| Compound | Symmetry | System | Functional | Remark | Em along [010] (no ZPE) [eV] | ZPE-corrected diffusion barrier along [010] [eV] |
|---|---|---|---|---|---|---|
| RhSi | #62 | interstitial P diffusion, at rest P takes a site of Si and pushes that atom out | r2SCAN meta-GGA | not checked against measurements; the lowest interstitial has a host atom off its site, which may take a high barrier to reach; in the undisturbed crystal it would dissolve less, bind to vacancies more strongly and perhaps move faster; one hop wasn't confirmed by a DFT saddle, so a barrier may be higher; reaching this path from the most stable site may cost more | 1.03 | 1.02 |